[r²SCAN] monoclinic Cs₃Y(PO₄)₂ in #4: mean Cs Bader volume = 35.1 Å³, mean Y Bader volume = 12.8 Å³, mean P Bader volume = 2.8 Å³, mean O Bader volume = 17.4 Å³
[r²SCAN+rVV10] monoclinic La₅S₆ in #12: mean La Bader volume = 22.2 Å³, mean S Bader volume = 31.5 Å³
[r²SCAN+rVV10] cubic perovskite caesium cadmium bromide in #221: mean Cs Bader volume = 38.8 Å³, mean Cd Bader volume = 16.5 Å³, mean Br Bader volume = 36.8 Å³
[r²SCAN] hexagonal SrLaZn₄ in #191: mean Sr Bader volume = 21.7 Å³, mean La Bader volume = 23.0 Å³, mean Zn Bader volume = 24.8 Å³
[r²SCAN] ScCoAs2 in P4/nmm: mean Sc Bader volume = 10.9 Å³, mean Co Bader volume = 12.0 Å³, mean As Bader volume = 21.1 Å³
[r²SCAN] tetragonal YPt₂Si₂ in #139: mean Y Bader volume = 14.8 Å³, mean Pt Bader volume = 21.8 Å³, mean Si Bader volume = 13.6 Å³
[r²SCAN+rVV10] SrPtSb in P-6m2: mean Sr Bader volume = 19.2 Å³, mean Pt Bader volume = 30.5 Å³, mean Sb Bader volume = 29.9 Å³
[r²SCAN] Ti2CoIrAs2 in Pm: mean Ti Bader volume = 10.1 Å³, mean Co Bader volume = 13.9 Å³, mean Ir Bader volume = 21.4 Å³, mean As Bader volume = 19.6 Å³
[r²SCAN] tetragonal Ta₅As₄ in #87: mean Ta Bader volume = 15.2 Å³, mean As Bader volume = 22.6 Å³
[r²SCAN] triclinic Ag₁₀Si₄O₁₃ in #2: mean Ag Bader volume = 18.1 Å³, mean Si Bader volume = 2.8 Å³, mean O Bader volume = 13.5 Å³
[r²SCAN] Sc6SnSi2 in Immm: mean Sc Bader volume = 15.7 Å³, mean Sn Bader volume = 40.8 Å³, mean Si Bader volume = 28.3 Å³
[r²SCAN] HfNiCuZn in F-43m: mean Hf Bader volume = 13.2 Å³, mean Ni Bader volume = 15.1 Å³, mean Cu Bader volume = 14.3 Å³, mean Zn Bader volume = 13.3 Å³